Si₄O₅N₂-on-silicon system with (001) substrate orientation, model's 2 N atoms bonded to two Si and one H in the amorphous Si4O5N2 in a stack / PBEsol on HSE06 geometries (remark: atoms' shifts narrowly missed their lab check; one small model of the interface) / ⟨ΔEB⟩ of N 1s (initial state, zero at the mean line inside the amorphous Si₄O₅N₂) -0.04 eV / lowest initial-state N 1s BE shift with respect to the average line position inside the a-Si₄O₅N₂ -0.23 eV / maximum initial-state N 1s XPS chemical shift, measured from the mean peak position inside the amorphous Si₄O₅N₂ 0.14 eV
O-enriched TiN(001)/monoclinic HfO₂(010)/TiN(001) heterostructure (O excess of 7.5 nm⁻²), model's 4 N atoms bonded to four Ti in the electrode in a stack / PBEsol on r²SCAN geometries (remark: atoms' shifts narrowly missed their lab check; one small model of the interface) / mean initial-state N 1s BE shift vs. the mean BE inside the electrode -0.98 eV / lowest initial-state N 1s chemical shift referenced to the mean peak position inside the electrode -1.07 eV / N 1s ΔBE (initial state, max) vs. the electrode-interior average -0.89 eV
bilayer of a-Al₂O₃ on top of a-Si₃N₄, model's 4 N atoms bonded to two Al and two Si in the amorphous Si3N4 in a stack / PBEsol on HSE06 geometries (remark: atoms' shifts narrowly missed their lab check; one small model of the interface) / ⟨ΔEB⟩ of N 1s (initial state, zero at the mean line inside the amorphous Si₃N₄) 0.58 eV / lowest initial-state N 1s BE shift with respect to the average line position inside the a-Si₃N₄ 0.08 eV / maximum initial-state N 1s XPS chemical shift, measured from the mean peak position inside the amorphous Si₃N₄ 1.04 eV
(0001) Al₀.₂₅Ga₀.₇₅N capped with Al₂O₃, model's 16 N atoms bonded to four Ga in the Al0.25Ga0.75N in a stack / PBEsol on HSE06 geometries (remark: atoms' shifts narrowly missed their lab check; one small model of the interface; the glass has partly ordered) / mean initial-state N 1s binding energy shift relative to the average in the Al₀.₂₅Ga₀.₇₅N interior 0.18 eV / minimum initial-state N 1s core-level shift relative to the mean line inside the Al₀.₂₅Ga₀.₇₅N 0.10 eV / maximum initial-state chemical shift of the N 1s binding energy from its average inside the Al₀.₂₅Ga₀.₇₅N 0.32 eV
SiO₂/Si₃N₄, model's 8 N atoms bonded to two Si and one H in the amorphous Si3N4 in a stack / PBEsol on HSE06 geometries (remark: atoms' shifts narrowly missed their lab check; one small model of the interface) / ⟨ΔEB⟩ of N 1s (initial state, zero at the mean line inside the amorphous Si₃N₄) -0.14 eV / lowest initial-state N 1s BE shift with respect to the average line position inside the a-Si₃N₄ -0.51 eV / maximum initial-state N 1s XPS chemical shift, measured from the mean peak position inside the amorphous Si₃N₄ 0.20 eV
monoclinic HfO₂(001) sandwiched between TaN(001) electrodes, model's 21 N atoms bonded to five Ta in the electrode in a stack / PBEsol on r²SCAN geometries (remark: atoms' shifts narrowly missed their lab check; one small model of the interface; the stack has a lower, rebuilt form) / mean initial-state N 1s BE shift vs. the mean BE inside the electrode -0.20 eV / lowest initial-state N 1s chemical shift referenced to the mean peak position inside the electrode -0.57 eV / N 1s ΔBE (initial state, max) vs. the electrode-interior average 0.45 eV
Si3N4 on the polar faces of GaN, model's 8 N atoms bonded to two Si and one H in the amorphous Si3N4 in a stack / PBEsol on HSE06 geometries (remark: atoms' shifts narrowly missed their lab check; one small model of the interface; includes this model's interface dipole) / mean initial-state N 1s binding energy shift relative to the average in the GaN interior -0.64 eV / minimum initial-state N 1s core-level shift relative to the mean line inside the GaN -1.13 eV / maximum initial-state chemical shift of the N 1s binding energy from its average inside the GaN -0.23 eV
a-Al₂O₃ between two TiN(001) contacts, model's 39 N atoms bonded to six Ti in the electrode in a stack / PBEsol on r²SCAN geometries (remark: atoms' shifts narrowly missed their lab check; one small model of the interface; the stack has a lower, rebuilt form) / mean initial-state N 1s BE shift vs. the mean BE inside the electrode 0.08 eV / lowest initial-state N 1s chemical shift referenced to the mean peak position inside the electrode -0.05 eV / N 1s ΔBE (initial state, max) vs. the electrode-interior average 0.22 eV
a-SiO₂ between two TaN(001) contacts (4.0 extra O/nm²), model's 39 N atoms bonded to six Ta in the electrode in a stack / PBEsol on r²SCAN geometries (remark: atoms' shifts narrowly missed their lab check; one small model of the interface) / mean initial-state N 1s BE shift vs. the mean BE inside the electrode 0.06 eV / lowest initial-state N 1s chemical shift referenced to the mean peak position inside the electrode -0.62 eV / N 1s ΔBE (initial state, max) vs. the electrode-interior average 0.51 eV
polar-oriented Al₀.₂₅Ga₀.₇₅N with Si₃N₄ overlayers, model's 27 N atoms bonded to three Ga and one Al in the Al0.25Ga0.75N in a stack / PBEsol on HSE06 geometries (remark: atoms' shifts narrowly missed their lab check; one small model of the interface) / mean initial-state N 1s binding energy shift relative to the average in the Al₀.₂₅Ga₀.₇₅N interior -0.01 eV / minimum initial-state N 1s core-level shift relative to the mean line inside the Al₀.₂₅Ga₀.₇₅N -0.23 eV / maximum initial-state chemical shift of the N 1s binding energy from its average inside the Al₀.₂₅Ga₀.₇₅N 0.20 eV
a-ZrO₂ between two TiN(001) contacts, model's 14 N atoms bonded to five Ti and one Zr in the electrode in a stack / PBEsol on r²SCAN geometries (remark: atoms' shifts narrowly missed their lab check; one small model of the interface; the stack has a lower, rebuilt form) / mean initial-state N 1s BE shift vs. the mean BE inside the electrode -0.09 eV / lowest initial-state N 1s chemical shift referenced to the mean peak position inside the electrode -0.20 eV / N 1s ΔBE (initial state, max) vs. the electrode-interior average 0.05 eV
polar-oriented GaN with SiO₂ overlayers, model's 4 N atoms bonded to three Ga and one H in the GaN in a stack / PBEsol on HSE06 geometries (remark: atoms' shifts narrowly missed their lab check; one small model of the interface) / mean initial-state N 1s binding energy shift relative to the average in the GaN interior -0.06 eV / minimum initial-state N 1s core-level shift relative to the mean line inside the GaN -0.22 eV / maximum initial-state chemical shift of the N 1s binding energy from its average inside the GaN 0.05 eV